We ran r²SCAN + spin-orbit coupling on Mg6Bi2AsN (Fm-3m) (remark: The undoped crystal's own electrons and holes change the coefficient by 10 μV/K or more up to 10¹⁸ per cm³ at 600 K and up to 10¹⁹ at 900 K, and the second set's often at heavier doping and lower temperature too. Those values, of which some even have their sign reversed, hang on the gap, and on giving electrons and holes the same relaxation time. r2SCAN usually makes a gap too narrow. HSE06 gives these bands a gap of 0.39 eV) and found that its undoped conductivity over relaxation time (300 K) is 0.0014 ×10¹⁸ per Ω m s, its undoped conductivity over relaxation time (600 K) is 0.085 ×10¹⁸ per Ω m s and its undoped conductivity over relaxation time (900 K) is 0.44 ×10¹⁸ per Ω m s.

We ran r²SCAN + spin-orbit coupling on CdHg$_2$SSe$_2$ (Cmc2$_1$) (remark: The undoped crystal's own electrons and holes change the coefficient by 10 μV/K or more up to 10¹⁹ per cm³ at 300 K, up to 10¹⁹ at 600 K and up to 10²⁰ at 900 K, and the second set's often at heavier doping and lower temperature too. Those values, of which some even have their sign reversed, hang on the gap, and on giving electrons and holes the same relaxation time. r2SCAN usually makes a gap too narrow. HSE06 gives these bands a gap of 0.54 eV) and found that its undoped conductivity over relaxation time (300 K) is 0.18 ×10¹⁸ per Ω m s, its undoped conductivity over relaxation time (600 K) is 0.83 ×10¹⁸ per Ω m s and its undoped conductivity over relaxation time (900 K) is 1.8 ×10¹⁸ per Ω m s.

When AsKZn (P6$_3$/mmc) is calculated with r²SCAN + spin-orbit coupling (remark: The undoped crystal's own electrons and holes change the coefficient by 10 μV/K or more up to 10¹⁸ per cm³ at 900 K, and the second set's often at heavier doping and lower temperature too. Those values hang on the gap, and on giving electrons and holes the same relaxation time. r2SCAN usually makes a gap too narrow. HSE06 gives these bands a gap of 1.15 eV), the undoped conductivity over relaxation time (a, 600 K) is 0.0014 ×10¹⁸ per Ω m s, the undoped conductivity over relaxation time (a, 900 K) is 0.040 ×10¹⁸ per Ω m s, the undoped conductivity over relaxation time (c, 600 K) is 0.00024 ×10¹⁸ per Ω m s and the undoped conductivity over relaxation time (c, 900 K) is 0.0070 ×10¹⁸ per Ω m s.

We ran r²SCAN + spin-orbit coupling on Cu$_3$In$_4$N$_5$Sr$_8$ (Immm) (remark: The undoped crystal's own electrons and holes change the coefficient by 10 μV/K or more up to 10²⁰ per cm³ at 300 K, up to 10²⁰ at 600 K and up to 10²¹ at 900 K, and the second set's often at heavier doping and lower temperature too. Those values, of which some even have their sign reversed, hang on the overlap, and on giving electrons and holes the same relaxation time. r2SCAN can close a real gap) and found that its undoped conductivity over relaxation time (a, 300 K) is 240 ×10¹⁸ per Ω m s, its undoped conductivity over relaxation time (a, 600 K) is 260 ×10¹⁸ per Ω m s, its undoped conductivity over relaxation time (a, 900 K) is 270 ×10¹⁸ per Ω m s, its undoped conductivity over relaxation time (b, 300 K) is 4.0 ×10¹⁸ per Ω m s, its undoped conductivity over relaxation time (b, 600 K) is 4.3 ×10¹⁸ per Ω m s and its undoped conductivity over relaxation time (b, 900 K) is 4.7 ×10¹⁸ per Ω m s.

When BaAl2Si2 (I4/mmm) is calculated with r²SCAN + spin-orbit coupling (remark: The undoped crystal's own electrons and holes change the coefficient by 10 μV/K or more up to 10²¹ per cm³ at 300 K, up to 10²¹ at 600 K and up to 10²¹ at 900 K, and the second set's often at heavier doping and lower temperature too. Those values hang on the overlap, and on giving electrons and holes the same relaxation time. r2SCAN can close a real gap. HSE06 gives these bands no gap), the undoped conductivity over relaxation time (300 K) is 170 ×10¹⁸ per Ω m s, the undoped conductivity over relaxation time (600 K) is 170 ×10¹⁸ per Ω m s and the undoped conductivity over relaxation time (900 K) is 170 ×10¹⁸ per Ω m s.

We ran r²SCAN + spin-orbit coupling on AuBr$_4$Rb (P2$_1$/c) (remark: The undoped crystal's own electrons and holes change the coefficient by 10 μV/K or more up to 10¹⁸ per cm³ at 900 K, and the second set's often at heavier doping and lower temperature too. Those values hang on the gap, and on giving electrons and holes the same relaxation time. r2SCAN usually makes a gap too narrow. HSE06 gives these bands a gap of 2.38 eV; The holes are so heavy that they may hop rather than move in bands, which the calculation assumes) and found that its undoped conductivity over relaxation time (best conducting, 900 K) is 0.00097 ×10¹⁸ per Ω m s, its undoped conductivity over relaxation time (second, 900 K) is 0.00043 ×10¹⁸ per Ω m s and its undoped conductivity over relaxation time (third, 900 K) is 0.00026 ×10¹⁸ per Ω m s.

When AgCdGaTe$_3$ (Cm) is calculated with HSE06 + spin-orbit coupling, the undoped conductivity over relaxation time (third, 300 K) is 3.4e-06 ×10¹⁸ per Ω m s, the undoped conductivity over relaxation time (third, 600 K) is 0.0040 ×10¹⁸ per Ω m s and the undoped conductivity over relaxation time (third, 900 K) is 0.050 ×10¹⁸ per Ω m s.

When enargite-type Cu$_3$PS$_4$ is calculated with r²SCAN + spin-orbit coupling (remark: The undoped crystal's own electrons and holes change the coefficient by 10 μV/K or more up to 10¹⁸ per cm³ at 900 K, and the second set's often at heavier doping and lower temperature too. Those values hang on the gap, and on giving electrons and holes the same relaxation time. r2SCAN usually makes a gap too narrow. HSE06 gives these bands a gap of 2.24 eV), the undoped conductivity over relaxation time (a, 900 K) is 0.0049 ×10¹⁸ per Ω m s, the undoped conductivity over relaxation time (b, 900 K) is 0.0011 ×10¹⁸ per Ω m s and the undoped conductivity over relaxation time (c, 900 K) is 0.0024 ×10¹⁸ per Ω m s.

We ran r²SCAN + spin-orbit coupling on Ca$_3$SnTe$_4$ (P4/mmm) (remark: The undoped crystal's own electrons and holes change the coefficient by 10 μV/K or more up to 10¹⁸ per cm³ at 900 K, and the second set's often at heavier doping and lower temperature too. Those values hang on the gap, and on giving electrons and holes the same relaxation time. r2SCAN usually makes a gap too narrow. HSE06 gives these bands a gap of 0.86 eV) and found that its undoped conductivity over relaxation time (600 K) is 0.015 ×10¹⁸ per Ω m s and its undoped conductivity over relaxation time (900 K) is 0.22 ×10¹⁸ per Ω m s.

When BeLiP (P4/nmm) is calculated with HSE06 + spin-orbit coupling, the undoped conductivity over relaxation time (900 K) is 0.00017 ×10¹⁸ per Ω m s.

When Cu$_2$Se$_4$SiZn (I$\bar{4}$2m) is calculated with HSE06 + spin-orbit coupling, the undoped conductivity over relaxation time (a, 900 K) is 0.00043 ×10¹⁸ per Ω m s and the undoped conductivity over relaxation time (c, 900 K) is 0.00039 ×10¹⁸ per Ω m s.

When CaAu2O4 (I41/a) is calculated with r²SCAN + spin-orbit coupling, the undoped conductivity over relaxation time (a, 900 K) is 7.1e-05 ×10¹⁸ per Ω m s and the undoped conductivity over relaxation time (c, 900 K) is 5.4e-05 ×10¹⁸ per Ω m s.